Simulation summary

## CsPO$_{3}$ (caesium metaphosphate) (P2$_{1}$/c)
strained cells' stresses (r2SCAN+rVV10) results
longitudinal modulus, as AMSET was given it: 47 GPa

## Mn6Si2B (P-62m)
r2SCAN meta-GGA results
density: 6.53 g/cm³
cohesive energy: 4.09 eV/atom

## K2Bi8Se13 (C2/m)
Meep, on r2SCAN+rVV10 with the gap of HSE06 results
wire-grid extinction ratio at 193 nm: 3.9 dB
wire-grid transmittance at 193 nm: 18 %

## Ba1 La3 Se4 (R-3m)
r2SCAN+rVV10 results
density: 6.07 g/cm³
energy above competing phases: 16 meV/atom
cohesive energy: 5.49 eV/atom
states at Fermi level: 0.51 per eV per atom